Task: estimate the DFT (r2SCAN) result for the (11-20) surface of Co2AgCu [R3m] (5.2 Å film).
Answer: γ<sub>surf</sub> 1.58 J m⁻²

Task: estimate the vdW-DF-C09 result for the (101) surface of Ca4PtAu [P4/mmm] (16.2 Å film).
Answer: γ<sub>surf</sub> 0.76 J m⁻²

Task: estimate the WC result for the (010) facet of orthorhombic Sc<sub>3</sub>P<sub>2</sub> [Pnma] (d<sub>slab</sub> = 5.6 Å) (remark: doubtful: it includes the strain energy of another functional's geometry).
Answer: γ<sub>surf</sub> 1.85 J m⁻²

Task: estimate the r2SCAN+rVV10 result for the (001) surface of Ti5MnPt6 [Immm] (17.6 Å film) (remark: doubtful: it includes the strain energy of another functional's geometry).
Answer: γ<sub>surf</sub> 2.57 J m⁻²

Q: What does PET-OMat-S (machine-learned potential) give for the (100) facet of monoclinic Ni<sub>3</sub>Cu<sub>4</sub> [C2/m] (d<sub>slab</sub> = 12.3 Å)?
A: The γ<sub>surf</sub> is 1.92 J m⁻².

Task: estimate the hybrid DFT (HSE06) result for the (110) facet of tetragonal V<sub>2</sub>MoAu [P4/mmm] (d<sub>slab</sub> = 11.0 Å) (remark: doubtful: it includes the strain energy of another functional's geometry).
Answer: γ<sub>surf</sub> 2.16 J m⁻²

Task: estimate the r2SCAN+D3(BJ) result for the (10-10) surface of ScAl5N6 [P31m] (14.3 Å film).
Answer: γ<sub>surf</sub> 2.66 J m⁻²

Q: What does PET-OMat-S (machine-learned potential) give for the (110) facet of cubic KVCl<sub>6</sub> [F-43m] (d<sub>slab</sub> = 6.8 Å)?
A: The γ<sub>surf</sub> is 0.01 J m⁻².

Q: What does hybrid DFT (HSE06) give for the (110) facet of half-Heusler ZrIrAs (d<sub>slab</sub> = 17.2 Å) (remark: doubtful: it includes the strain energy of another functional's geometry)?
A: The γ<sub>surf</sub> is 1.87 J m⁻².

Task: estimate the WC result for the (110) facet of tetragonal platinum [I4/mmm] (d<sub>slab</sub> = 11.9 Å) (remark: doubtful: it includes the strain energy of another functional's geometry).
Answer: γ<sub>surf</sub> 1.68 J m⁻²
Experimentally, Pt (phase not stated) has a mean surface energy of 2.28 J/m² (at melting point).

Q: What does AM05 give for the (11-20) surface of LaYAsSb [R3m] (6.5 Å film) (remark: doubtful: it includes the strain energy of another functional's geometry)?
A: The γ<sub>surf</sub> is 1.20 J m⁻².

Task: estimate the HSE03 result for the (110) facet of orthorhombic Nb<sub>2</sub>Sn<sub>3</sub> [Cmce] (d<sub>slab</sub> = 11.2 Å) (remark: doubtful: it includes the strain energy of another functional's geometry).
Answer: γ<sub>surf</sub> 1.07 J m⁻²

Q: What does DFT (r2SCAN) give for the (001) facet of orthorhombic YScPd [Pnma] (d<sub>slab</sub> = 4.2 Å)?
A: The γ<sub>surf</sub> is 1.04 J m⁻².

Task: estimate the r2SCAN+SOC result for the (100) facet of tetragonal SrAgTeF [P4/nmm] (d<sub>slab</sub> = 10.7 Å).
Answer: γ<sub>surf</sub> 0.59 J m⁻²

Q: What does DFT-PBEsol give for the (110) surface of Sc5RuPd4 [P4/mmm] (9.1 Å film)?
A: The γ<sub>surf</sub> is 1.50 J m⁻².

Task: estimate the hybrid DFT (HSE06) result for the (11-20) facet of trigonal BaSrPt [P3m1] (d<sub>slab</sub> = 4.4 Å) (remark: doubtful: it includes the strain energy of another functional's geometry).
Answer: γ<sub>surf</sub> 0.49 J m⁻²

Task: estimate the rev-vdW-DF2 result for the (101) surface of Sc2HfRu3 [P4/mmm] (6.0 Å film) (remark: doubtful: it includes the strain energy of another functional's geometry).
Answer: γ<sub>surf</sub> 2.57 J m⁻²

Q: What does DFT-PBEsol give for the (100) facet of tetragonal Fe<sub>4</sub>Co<sub>3</sub> [I4/mmm] (d<sub>slab</sub> = 4.2 Å)?
A: The γ<sub>surf</sub> is 3.07 J m⁻².

Task: estimate the MACE-MPA-0 (machine-learned potential) result for the (110) facet of tetragonal Ta<sub>8</sub>Nb [I4/mmm] (d<sub>slab</sub> = 7.0 Å).
Answer: γ<sub>surf</sub> 2.26 J m⁻²

Q: What does r2SCAN+rVV10+SOC give for the (010) facet of orthorhombic VWMo<sub>2</sub>Si<sub>8</sub> [Cmm2] (d<sub>slab</sub> = 3.9 Å)?
A: The γ<sub>surf</sub> is 2.67 J m⁻².

Q: What does hybrid DFT (HSE06) give for the (001) facet of γ-MoNi<sub>3</sub> (d<sub>slab</sub> = 4.4 Å) (remark: doubtful: it includes the strain energy of another functional's geometry)?
A: The γ<sub>surf</sub> is 2.17 J m⁻².

Q: What does hybrid DFT (HSE06) give for the (100) facet of monoclinic Co<sub>5</sub>Pt<sub>2</sub> [C2/m] (d<sub>slab</sub> = 8.0 Å) (remark: doubtful: it includes the strain energy of another functional's geometry)?
A: The γ<sub>surf</sub> is 1.91 J m⁻².

Task: estimate the r2SCAN+D3(BJ) result for the (100) facet of tetragonal ordered Mg<sub>0.2</sub>Cd<sub>0.8</sub>Se [I-4] (d<sub>slab</sub> = 9.6 Å) (remark: doubtful: it includes the strain energy of another functional's geometry).
Answer: γ<sub>surf</sub> 0.80 J m⁻²

Task: estimate the DFT-PBEsol result for the (100) facet of orthorhombic ordered In<sub>0.4</sub>Ga<sub>0.6</sub>As<sub>0.6</sub>Sb<sub>0.4</sub> [Imm2] (d<sub>slab</sub> = 6.3 Å).
Answer: γ<sub>surf</sub> 0.55 J m⁻²

Q: What does HISS give for the (010) facet of monoclinic ordered In<sub>0.2</sub>Ga<sub>0.4</sub>Al<sub>0.4</sub>P [Cm] (d<sub>slab</sub> = 5.9 Å) (remark: doubtful: it includes the strain energy of another functional's geometry)?
A: The γ<sub>surf</sub> is 1.01 J m⁻².

Q: What does HSE03 give for the (100) surface of TiV5 [Cmmm] (6.5 Å film) (remark: doubtful: it includes the strain energy of another functional's geometry)?
A: The γ<sub>surf</sub> is 2.48 J m⁻².

Task: estimate the hybrid DFT (HSE06) result for the (10-10) facet of hexagonal MgLaAg<sub>2</sub> [P6<sub>3</sub>/mmc] (d<sub>slab</sub> = 12.5 Å) (remark: doubtful: it includes the strain energy of another functional's geometry).
Answer: γ<sub>surf</sub> 1.05 J m⁻²

Task: estimate the PET-OMat-S (machine-learned potential) result for the (101) facet of tetragonal Sc<sub>5</sub>Ru<sub>4</sub>Pt [P4/mmm] (d<sub>slab</sub> = 9.4 Å).
Answer: γ<sub>surf</sub> 1.98 J m⁻²

Q: What does r2SCAN+SOC give for the (111) facet of ceria (CeO<sub>2</sub>) [Fm-3m] (d<sub>slab</sub> = 6.2 Å)?
A: The γ<sub>surf</sub> is 0.86 J m⁻².
Measurements on CeO2 (Fm-3m) find a mean surface energy of 1.16 J/m² (surface enthalpy, anhydrous surface, averaged over facets, calorimetry on nanoparticles).

Task: estimate the DFT (r2SCAN) result for the (100) facet of orthorhombic LaRhSn<sub>2</sub> [Cmcm] (d<sub>slab</sub> = 11.3 Å).
Answer: γ<sub>surf</sub> 1.13 J m⁻²

Q: What does r2SCAN+D4 give for the (010) facet of orthorhombic strontium zinc oxide [Pnma] (d<sub>slab</sub> = 6.6 Å)?
A: The γ<sub>surf</sub> is 1.21 J m⁻².

Q: What does DFT-PBEsol give for the (10-10) facet of hexagonal PdSn [P6<sub>3</sub>/mmc] (d<sub>slab</sub> = 7.1 Å)?
A: The γ<sub>surf</sub> is 1.04 J m⁻².